Simulation summary

Sc2CuSi2 in P4/mbm was studied in HSE06, where its enthalpy of formation equals -0.72 eV per atom. Within HSE06, tetragonal PtLa₂ in No. 140 is found to have a B_0 of 56 GPa. rhombohedral magnesium selenide in No. 160 was studied in PBEsol+D3, where its V/N equals 25.9 A^3/atom. tetragonal CuCs₅O₂Te in No. 123 was studied in r2SCAN+D3(BJ)-ATM (remark: doubtful), where its static dielectric constant ε_0 equals 9.9. Within GFN1-xTB (tight binding), tetragonal CdCu₂I₄ in No. 121 is found to have a hole conductivity effective mass (directional harmonic mean) of 0.854 m₀, a VRH shear modulus G of 10.93 GPa, a Young's modulus E in the Hill approximation of 27.65 GPa, an elastic stiffness c11 of 29.11 GPa and an elastic stiffness c12 of 16.75 GPa. HfTaNbC3 in Imm2 (-1.5% uniaxial strain along [100], other dimensions held) was studied in GGA-PBEsol (remark: without LO-TO splitting), where its top zone-centre optical mode equals 666 cm^-1. Within r2SCANh, monoclinic InNaCs₂I₄ in No. 10 (+1% biaxial strain in the (001) plane) is found to have a calculated band gap of 3.51 eV. CoAlSi in F-43m was studied in r²SCAN, where its enthalpy of formation equals -0.34 eV per atom. triclinic Rb₂SeSO₅ in No. 1 was studied in HSE06, where its enthalpy of formation equals -1.40 eV per atom. Mn4CP in I422 was studied in r²SCAN, where its net spin moment equals 1.90 μB/atom. Within PET-OMAD-S (machine-learned potential), cubic Sc₄P₃S in No. 221 is found to have a B_0 of 103 GPa. Sn5SiAs6 in Cm was studied in PET-MAD-S 1.6+D3(BJ) (machine-learned potential), where its B_0 equals 31 GPa. Within HSE06+D3(BJ), orthorhombic VSc₃O₄Br₄ in No. 42 is found to have a largest atomic spin magnetic moment of 1.654 μB. Within MACE-MPA-0 (machine-learned potential), cubic Cr₄NbHf in No. 216 (remark: without LO-TO splitting) is found to have a top zone-centre optical mode of 299 cm^-1. Within PET-OMat-S (machine-learned potential), triclinic BeMgCsCl₅ in No. 1 is found to have an enthalpy of formation of -1.92 eV per atom. NbVPt8 in Cmmm was studied in PET-OMat-S (machine-learned potential), where its B_0 equals 229 GPa.